First-principles data

| Formula | Symmetry | Method | Remark | ΔH_f [eV per atom] |
|---|---|---|---|---|
| orthorhombic ordered Ba₀.₅Sr₀.₅Ag₂ | No. 71 | r²SCAN+rVV10 | - | -0.25 |
| tetragonal CsZn₄P₂As | No. 123 | PBEsol | - | -0.28 |
| cubic NbTa₂Mo | No. 225 | r²SCAN-L | - | -0.07 |
| monoclinic Nb₂Ta | No. 12 | HSE06 | - | 0.00 |
| orthorhombic ReFeB₂ | No. 38 | PBEsol | - | -0.31 |
| monoclinic CuPdIn | No. 12 | PBEsol | - | -0.27 |
| orthorhombic Mg₅Au₃ | No. 65 | TM | doubtful: it includes the strain energy of another functional's geometry | -0.39 |
| rhombohedral ordered Ga₀.₄Al₀.₆N | No. 160 | MACE-MPA-0 (machine-learned potential) | - | -1.08 |
| orthorhombic PdNiSi₂ | No. 31 | MS-PBEl | doubtful: it includes the strain energy of another functional's geometry | -0.45 |
| tetragonal KAlS₂ | No. 122 | RPA@r²SCAN | - | -1.61 |
| triclinic ZnCdAl₂Cl₈ | No. 1 | rVV10 | - | -1.49 |
| tetragonal LaOsSi₃ | No. 107 | RPA@r²SCAN | - | -0.58 |
| orthorhombic HgSiTe | No. 31 | r2SCAN | - | 0.20 |
| Au2Ag3 | R-3m | optB88-vdW | - | -0.04 |
| orthorhombic Ti₂Mo₂CN₃ | No. 44 | HSE06 | doubtful: it includes the strain energy of another functional's geometry | -0.85 |
| orthorhombic Li₂MgCl₄ | No. 65 | TM | - | -1.98 |
| Ca2CuGa | Fm-3m | SCAN | - | -0.25 |
| Na3AuO | Pm-3m | BLYP+D3(BJ) | - | -1.20 |
| rhombohedral B₃N₂As | No. 155 | TPSS | doubtful: it includes the strain energy of another functional's geometry | -0.49 |
| tetragonal PrScSi | No. 139 | MACE-MPA-0 (machine-learned potential) | - | -0.62 |
| tetragonal TiNi₃Al₂ | No. 123 | MS1 | doubtful: it includes the strain energy of another functional's geometry | -0.61 |
| monoclinic In₆Al₂N₅As₃ | No. 8 | r2SCAN | - | -0.24 |
| Mo2CuRh | I4/mmm | LDA | - | 0.07 |
| Mn3HgTe4 | R3m | MACE-MPA-0 (machine-learned potential) | not the ground state | -0.15 |
| orthorhombic ZrNb₂Si₆ | No. 21 | HSE06 | - | -0.60 |
| BiTeS | C2/m | PET-OMAD-S (machine-learned potential) | - | -0.24 |
| cubic Ca₆Pb₂NF | No. 225 | SevenNet-0 (machine-learned potential) | - | -1.19 |
| monoclinic ordered Ba₂Zn₀.₂₅Cd₀.₇₅ | No. 12 | r2SCAN | - | -0.23 |
| Hg4BeSe4Te | Imm2 | r²SCAN+rVV10 | - | -0.27 |
| tetragonal ordered AlP₀.₇₅Sb₀.₂₅ | No. 121 | r²SCAN+SOC | doubtful: it includes the strain energy of another functional's geometry | -0.58 |
| orthorhombic SnGeAs₂Se₂ | No. 52 | PBEsol | doubtful: it includes the strain energy of another functional's geometry | -0.15 |
| tetragonal CaRhN | No. 131 | r²SCAN+SOC | - | -0.72 |